Calculated properties

When ordoñezite (zinc antimonate) is calculated with r2SCAN with the gap of HSE06, with independent particles, the highest principal refractive index n_max (λ → ∞) is 2.02 and the single-oscillator energy E0 is 9.5 eV. When svabite (calcium arsenate fluoride) is calculated with hybrid DFT (HSE06), the calculated lowest direct bandgap is 6.27 eV. We ran Boltzmann equation in r2SCAN+rVV10, with S's mass set to 79 on Bi₂Sr₂S₅ (P3̄m1, no. 164) (temperature: 300, mass of: S, mass: 79.0) and found that its Tr(κph)/3 at T = 300 K from the phonon Boltzmann equation at the r2SCAN level, with one atomic species assigned a different mass is 1.97 W m⁻¹ K⁻¹, its largest principal value of the r2SCAN BTE lattice thermal conductivity tensor at 300 K with the mass of one element artificially altered is 2.58 W m⁻¹ K⁻¹, its minimum over directions of the lattice thermal conductivity κl at 300 K from r2SCAN Boltzmann transport with mass substitution on one element is 0.74 W m⁻¹ K⁻¹, its κL,max/κL,min at 300 K (r²SCAN, BTE, mass of one element modified) is 3.49, its isotopically pure average lattice thermal conductivity at 300 K (r2SCAN, BTE, one element's mass changed) is 1.97 W m⁻¹ K⁻¹ and its mean relative phonon linewidth at 300 K (BTE, r2SCAN, one element's mass changed) is 2.71 %. When KPtIn6 (P4/mmm) is calculated with DFT (r2SCAN), the density is 7.23 g/cc, the E_compound − E_competing phases is 24 meV per atom, the E_coh is 2.98 eV per atom and the total DOS at the Fermi energy is 0.33 per eV per atom. We ran hybrid DFT (HSE06) on AgInTeS (I212121) and found that its lattice thermal conductivity along the most conductive direction at 300 K from the Boltzmann transport equation with HSE06 is 0.94 W m⁻¹ K⁻¹. When Li₂CN₂ (lithium carbodiimide) (I4/mmm, no. 139) is calculated with Boltzmann equation in r2SCAN, the Wigner coherence term as a fraction of the total lattice thermal conductivity at 300 K (r2SCAN, Boltzmann transport) is 1.66 %, the κL,max/κL,min at 300 K (r2SCAN, BTE) is 1.19, the lowest directional κL at 300 K (r2SCAN, phonon BTE) is 13.67 W m⁻¹ K⁻¹, the mean relative spectral width of the phonon modes at 300 K from Boltzmann transport theory at the r²SCAN level is 1.74 %, the BTE-calculated mean phonon thermal conductivity κph at 300 K using the r²SCAN functional is 15.39 W m⁻¹ K⁻¹ and the r2SCAN orientationally averaged lattice thermal conductivity κ_lat for 20 nm grains at 300 K is 7 W m⁻¹ K⁻¹. We ran r2SCAN with independent particles and HSE06's gap, at long wavelengths on perovskite potassium magnesium hydride and found that its zero-frequency birefringence at the independent-particle level is 0.000 and its static refractive index in the independent-particle approximation is 1.77. When perovskite KTO is calculated with DFT (r2SCAN), the rigidity modulus is 135 GPa and the modulus of elasticity is 334 GPa. In experiments on it, the shear modulus is 124 GPa and the Young's modulus is 316 GPa. When the (10-10) surface of WRu3 (P63/mmc) is calculated with r2SCAN+rVV10, the surface energy γ is 3.14 J/m². We ran DFT (r2SCAN) on ScLaTeO₆ (P3̄1c, no. 163) and found that its aa component of the lattice thermal conductivity tensor at 300 K (BTE with r2SCAN force constants) is 6.16 W m⁻¹ K⁻¹, its lattice thermal conductivity along the b axis at 300 K (BTE, r2SCAN) is 6.16 W m⁻¹ K⁻¹, its lattice thermal conductivity along the c axis at 300 K (BTE, r2SCAN) is 5.15 W m⁻¹ K⁻¹, its r2SCAN BTE mean free path Λ50 at 50% thermal conductivity accumulation at 300 K is 20.5 nm, its isotopically pure average lattice thermal conductivity at 300 K (r2SCAN, BTE) is 5.84 W m⁻¹ K⁻¹ and its relative weight of four-phonon processes in the scattering of heat-conducting phonons at 300 K (r2SCAN Boltzmann transport) is 4.2 %. When a (101)-oriented ZrHfO surface (P2₁/c, no. 14) is calculated with DFT (r2SCAN), the surface energy γ is 2.08 J/m². When BiSbTe₃ (R3m, no. 160) (temperature: 300) is calculated with Boltzmann equation in the hybrid HSE06+D3, the direction-averaged lattice thermal conductivity κ_lat at 300 K from the HSE06 phonon BTE is 1.86 W m⁻¹ K⁻¹, the min. principal κL (300 K, BTE, HSE06) is 1.237 W m⁻¹ K⁻¹, the max-to-min anisotropy ratio of the phonon thermal conductivity at 300 K from HSE06 BTE calculations is 1.76, the average phonon linewidth as a percentage of frequency at 300 K from a BTE calculation at the HSE06 level is 2.04 % and the proportion of lattice thermal conductivity due to interband phonon tunnelling at 300 K (Boltzmann transport, HSE06) is 5.64 %. Measurements on BiSbTe3 (R-3m) find a thermal conductivity of 1 W/(m K) (lattice part, p-type).